Simulation summary

## MgGa<sub>5</sub>O<sub>8</sub>(3 1 0) surface in F-43m, top layer half a plane of Ga<sub>2</sub>O<sub>4</sub>, then 2 O
r²SCAN results
tensile surface stress averaged over directions: 2.6 N/m

## Pd2MnIn in Fm-3m, (110) surface, ending in Pd2MnIn over Pd2MnIn
r²SCAN results
tensile surface stress averaged over directions: 1.9 N/m

## tellurite (tellurium dioxide), (0 1 0) slab, top layer O, then Te, O and O
r2SCAN+rVV10 results
tensile surface stress averaged over directions: -0.1 N/m

## Zr<sub>8</sub>CN<sub>2</sub>(0 0 1) surface in C2/m, top layer Zr<sub>4</sub>N, then C
r²SCAN results
tensile surface stress averaged over directions: 1.5 N/m

## CaPtGe2 in Cmcm, (100) surface, ending in CaPtGe2 over CaPtGe2
r²SCAN results
tensile surface stress averaged over directions: 1.4 N/m

## CuIn3P2S2 in P-4m2, (114) surface, ending in CuIn3P2S2 over CuIn3P2S2
r²SCAN results
tensile surface stress averaged over directions: 0.2 N/m

## Ge<sub>2</sub>Sb<sub>2</sub>S<sub>5</sub>(11-21) surface in P-3m1, top layer S, then Ge
r2SCAN+rVV10 results
tensile surface stress averaged over directions: 0.4 N/m

## BaCoP<sub>2</sub>O<sub>7</sub>(0 1 0) surface in P-1, top layer CoO<sub>2</sub>, then O
r2SCAN+U results
tensile surface stress averaged over directions: 0.5 N/m